monoclinic HfO2 in P21/c, Nb on Hf's site | hybrid DFT (HSE06) | nearest-neighbour Nb–O distance, charge state +1 1.92 angstrom | magnitude of the Nb displacement from its lattice site for defect charge +1 0.04 angstrom | nearest-neighbour Nb–O distance, charge state 0 2.00 angstrom | magnitude of the Nb displacement from its lattice site for defect charge 0 0.04 angstrom | nearest-neighbour Nb–O distance, charge state -1 2.10 angstrom | magnitude of the Nb displacement from its lattice site for defect charge -1 0.05 angstrom
ceria (cerium dioxide) in Fm$\bar{3}$m, #225, Nb substitutional on Ce | DD-RSH-CAM (remark: this charge state isn't settled) | nearest-neighbour Nb–O distance, charge state +2 1.89 angstrom | magnitude of the Nb displacement from its lattice site for defect charge +2 0.08 angstrom | nearest-neighbour Nb–O distance, charge state +1 1.88 angstrom | magnitude of the Nb displacement from its lattice site for defect charge +1 0.01 angstrom | nearest-neighbour Nb–O distance, charge state 0 1.88 angstrom | magnitude of the Nb displacement from its lattice site for defect charge 0 0.04 angstrom